[MoO(C$_{2}$O$_{4}$)(OH)(H$_{2}$O)$_{2}$] (solvent: water), distorted octahedral, doublet, ligand bound by 2 carboxyl O; ligand, in any protonation state: oxalate by ωB97M-V/SMD//B3LYP-D4 with no outer waters -> spin population on Mo 0.98